At the RPBE on rescaled r2SCAN geometries level, a freestanding 1.13-nm-thick (112)-oriented thin film of niobium monoarsenide (NbAs) in I4_1md, #109 (thickness: 10 atomic layers, surfaces: nonequivalent, top termination: Nb) (remark: not checked against measurements) shows an E − E_bulk per atom at 0 K of 0.313 eV atom⁻¹ and an excess energy per unit nominal surface area at 0 K of 1.58 J m⁻².
According to PBEsol on rescaled r2SCAN geometries, a free-standing [100] NW (diameter 1.26 nm) of molybdenum (Mo) in Im-3m, #229 (25 atoms/cell) (remark: not checked against measurements) has an E − E_bulk per atom at 0 K of 1.033 eV atom⁻¹ and an excess energy per unit nominal surface area at 0 K of 3.37 J m⁻².
According to RPBE on rescaled r2SCAN geometries, a freestanding 0.38-nm-thick (110)-oriented thin film of cobalt disilicide (CoSi2) in Fm-3m, #225 (2 monolayers) (remark: not checked against measurements) has an E − E_bulk per atom at 0 K of 0.602 eV atom⁻¹ and an excess energy per unit nominal surface area at 0 K of 1.41 J m⁻².
According to r²SCAN, a free-standing 4.03 nm thick (111) film of Ag in Fm-3m (17 atomic layers) (remark: not checked against measurements) has an E − E_bulk per atom at 0 K of 0.049 eV atom⁻¹ and an excess energy per unit nominal surface area at 0 K of 0.91 J m⁻².
At the r²SCAN level, a free-standing 2.34 nm thick (010) film of NiSi in Pnma (14 atomic layers) (remark: not checked against measurements) shows an E − E_bulk per atom at 0 K of 0.128 eV atom⁻¹ and an excess energy per unit nominal surface area at 0 K of 2.01 J m⁻².
At the PBEsol on rescaled r2SCAN geometries level, a free-standing [110] NW (diameter 0.77 nm) of tantalum monophosphide (TaP) in I4_1md, #109 (14-atom Ta7P7 repeat unit) (remark: not checked against measurements; partly reconstructed from the ideal cut) shows an E − E_bulk per atom at 0 K of 1.051 eV atom⁻¹ and an excess energy per unit nominal surface area at 0 K of 2.09 J m⁻².
At the RPBE on rescaled r2SCAN geometries level, a free-standing 0.48 nm thick (111) film of Ta in Im-3m (5 atomic layers) (remark: not checked against measurements) shows an E − E_bulk per atom at 0 K of 1.243 eV atom⁻¹ and an excess energy per unit nominal surface area at 0 K of 2.58 J m⁻².
At the RPBE on rescaled PBEsol geometries level, a freestanding 1.19-nm-thick (0001)-oriented thin film of cobalt metal (Co) in P6_3/mmc, #194 (6 monolayers) (remark: not checked against measurements) shows an E − E_bulk per atom at 0 K of 0.212 eV atom⁻¹ and an excess energy per unit nominal surface area at 0 K of 1.86 J m⁻².
According to r²SCAN, a free-standing [110] NW (diameter 0.95 nm) of moly disilicide (MoSi2) in I4/mmm, #139 (24-atom Mo8Si16 repeat unit) (remark: not checked against measurements; partly reconstructed from the ideal cut; magnetic here, unlike the bulk, perhaps spuriously) has an E − E_bulk per atom at 0 K of 0.844 eV atom⁻¹ and an excess energy per unit nominal surface area at 0 K of 2.40 J m⁻².
According to PBEsol on rescaled r2SCAN geometries, a freestanding 0.76-nm-thick (10-10)-oriented thin film of tantalum mononitride (TaN) in P-6m2, #187 (thickness: 6 atomic layers, surfaces: nonequivalent, top termination: Ta) (remark: not checked against measurements) has an E − E_bulk per atom at 0 K of 0.520 eV atom⁻¹ and an excess energy per unit nominal surface area at 0 K of 2.98 J m⁻².
According to PBEsol on rescaled r2SCAN geometries, a freestanding 0.25-nm-thick (110)-oriented thin film of copper (Cu) in Fm-3m, #225 (2 monolayers) (remark: not checked against measurements) has an E − E_bulk per atom at 0 K of 0.984 eV atom⁻¹ and an excess energy per unit nominal surface area at 0 K of 1.76 J m⁻².
According to PBEsol on rescaled r2SCAN geometries, a freestanding 0.69-nm-thick (111)-oriented thin film of aluminium (Al) in Fm-3m, #225 (3 monolayers) (remark: not checked against measurements) has an E − E_bulk per atom at 0 K of 0.272 eV atom⁻¹ and an excess energy per unit nominal surface area at 0 K of 0.94 J m⁻².
At the RPBE on rescaled r2SCAN geometries level, a free-standing [10-10] NW (diameter 0.92 nm) of molybdenum monophosphide (MoP) in P-6m2, #187 (26-atom Mo13P13 repeat unit) (remark: not checked against measurements) shows an E − E_bulk per atom at 0 K of 0.885 eV atom⁻¹ and an excess energy per unit nominal surface area at 0 K of 2.24 J m⁻².
At the r²SCAN level, a free-standing [001] NW (diameter 1.03 nm) of tungsten silicide (WSi2) in I4/mmm, #139 (48-atom W16Si32 repeat unit) (remark: not checked against measurements) shows an E − E_bulk per atom at 0 K of 0.818 eV atom⁻¹ and an excess energy per unit nominal surface area at 0 K of 2.50 J m⁻².
According to r²SCAN, a free-standing [110] NW (diameter 0.59 nm) of rhodium monosilicide (RhSi) in P2_13, #198 (14-atom Rh7Si7 repeat unit) (remark: not checked against measurements) has an E − E_bulk per atom at 0 K of 1.151 eV atom⁻¹ and an excess energy per unit nominal surface area at 0 K of 2.11 J m⁻².
At the r²SCAN level, a free-standing [100] NW (diameter 0.43 nm) of iridium (Ir) in Fm-3m, #225 (4 atoms/cell) (remark: not checked against measurements; magnetic here, unlike the bulk, perhaps spuriously) shows an E − E_bulk per atom at 0 K of 2.821 eV atom⁻¹ and an excess energy per unit nominal surface area at 0 K of 3.44 J m⁻².
According to RPBE on rescaled r2SCAN geometries, a free-standing [110] NW (diameter 1.2 nm) of Pt-Al compound PtAl in P2_13, #198 (54-atom Al27Pt27 repeat unit) (remark: not checked against measurements) has an E − E_bulk per atom at 0 K of 0.510 eV atom⁻¹ and an excess energy per unit nominal surface area at 0 K of 1.65 J m⁻².
At the PBEsol on rescaled r2SCAN geometries level, a freestanding 0.54-nm-thick (010)-oriented thin film of platinum monosilicide (PtSi) in Pnma, #62 (3 monolayers) (remark: not checked against measurements) shows an E − E_bulk per atom at 0 K of 0.583 eV atom⁻¹ and an excess energy per unit nominal surface area at 0 K of 1.69 J m⁻².
At the PBEsol on rescaled r2SCAN geometries level, a freestanding 0.35-nm-thick (10-10)-oriented thin film of vanadium disilicide (VSi2) in P6_222, #180 (atomic layers: 5, termination: Si on both faces, as-cut spacing to next Si layer: 0.64 Å) (remark: not checked against measurements) shows an excess energy with respect to bulk at 0 K with diamond-cubic silicon as the reference for surplus atoms of 0.813 eV atom⁻¹ and an excess energy per unit nominal surface area at 0 K with diamond-structure silicon as the reference for surplus atoms of 1.82 J m⁻².
At the RPBE on rescaled r2SCAN geometries level, a free-standing [100] NW (diameter 0.79 nm) of Mo-Al compound Mo3Al in Pm-3n, #223 (16-atom Al4Mo12 repeat unit) (remark: not checked against measurements) shows an E − E_bulk per atom at 0 K of 1.340 eV atom⁻¹ and an excess energy per unit nominal surface area at 0 K of 2.75 J m⁻².
At the PBEsol on rescaled r2SCAN geometries level, a free-standing 1.14 nm thick (112) film of Al3Ti in I4/mmm (D022 structure, 5 atomic layers) (remark: not checked against measurements) shows an E − E_bulk per atom at 0 K of 0.287 eV atom⁻¹ and an excess energy per unit nominal surface area at 0 K of 1.68 J m⁻².
At the PBEsol on rescaled r2SCAN geometries level, a free-standing [111] NW (diameter 0.61 nm) of scandium trialuminide (Al3Sc) in Pm-3m, #221 (12-atom Al9Sc3 repeat unit) (remark: not checked against measurements) shows an E − E_bulk per atom at 0 K of 1.284 eV atom⁻¹ and an excess energy per unit nominal surface area at 0 K of 1.84 J m⁻².
At the r²SCAN level, a free-standing [111] NW (diameter 0.47 nm) of wolfram (W) in Im-3m, #229 (3 atoms/cell) (remark: not checked against measurements; magnetic here, unlike the bulk, perhaps spuriously) shows an E − E_bulk per atom at 0 K of 3.181 eV atom⁻¹ and an excess energy per unit nominal surface area at 0 K of 3.76 J m⁻².
According to RPBE on rescaled r2SCAN geometries, a free-standing 1.24 nm diameter [111] nanowire of Nb in Im-3m (19 atoms per repeat) (remark: not checked against measurements) has an E − E_bulk per atom at 0 K of 0.750 eV atom⁻¹ and an excess energy per unit nominal surface area at 0 K of 2.01 J m⁻².
At the PBEsol on rescaled r2SCAN geometries level, a free-standing [100] NW (diameter 0.76 nm) of titanium monosilicide (TiSi) in Pnma, #62 (20-atom Ti10Si10 repeat unit) (remark: not checked against measurements) shows an E − E_bulk per atom at 0 K of 1.161 eV atom⁻¹ and an excess energy per unit nominal surface area at 0 K of 2.42 J m⁻².
At the RPBE on rescaled r2SCAN geometries level, a free-standing [100] NW (diameter 1.47 nm) of Ir-Al compound IrAl in Pm-3m, #221 (38-atom Al19Ir19 repeat unit) (remark: not checked against measurements) shows an E − E_bulk per atom at 0 K of 0.501 eV atom⁻¹ and an excess energy per unit nominal surface area at 0 K of 2.15 J m⁻².
According to PBEsol on rescaled r2SCAN geometries, a free-standing [10-10] NW (diameter 0.86 nm) of ruthenium metal (Ru) in P6_3/mmc, #194 (20 atoms/cell) (remark: not checked against measurements) has an E − E_bulk per atom at 0 K of 1.461 eV atom⁻¹ and an excess energy per unit nominal surface area at 0 K of 3.75 J m⁻².
At the r²SCAN level, a freestanding 1.21-nm-thick (110)-oriented thin film of nickel monoaluminide (NiAl) in Pm-3m, #221 (6 monolayers) (remark: not checked against measurements) shows an E − E_bulk per atom at 0 K of 0.215 eV atom⁻¹ and an excess energy per unit nominal surface area at 0 K of 1.78 J m⁻².
According to r²SCAN, a free-standing [2-1-10] NW (diameter 0.43 nm) of tungsten monocarbide (WC) in P-6m2, #187 (4-atom W2C2 repeat unit) (remark: not checked against measurements; partly reconstructed from the ideal cut) has an E − E_bulk per atom at 0 K of 2.513 eV atom⁻¹ and an excess energy per unit nominal surface area at 0 K of 4.11 J m⁻².
According to r2SCAN on rescaled PBEsol geometries, a freestanding 1.36-nm-thick (111)-oriented thin film of platinum (Pt) in Fm-3m, #225 (6 monolayers) (remark: not checked against measurements) has an E − E_bulk per atom at 0 K of 0.234 eV atom⁻¹ and an excess energy per unit nominal surface area at 0 K of 1.67 J m⁻².
At the RPBE on rescaled r2SCAN geometries level, a freestanding 0.8-nm-thick (100)-oriented thin film of copper dialuminide (CuAl2) in I4/mcm, #140 (atomic layers: 8, termination: Al on both faces, as-cut spacing to next Al layer: 1.09 Å) (remark: not checked against measurements) shows a formation energy per atom relative to the bulk compound at 0 K (chemical potential of excess atoms taken from aluminum metal) of 0.232 eV atom⁻¹ and a surface energy per nominal area at 0 K (excess atoms referenced to Al metal) of 0.99 J m⁻².
According to r²SCAN, a freestanding 1.43-nm-thick (111)-oriented thin film of gold (Au) in Fm-3m, #225 (6 monolayers) (remark: not checked against measurements) has an E − E_bulk per atom at 0 K of 0.134 eV atom⁻¹ and an excess energy per unit nominal surface area at 0 K of 0.87 J m⁻².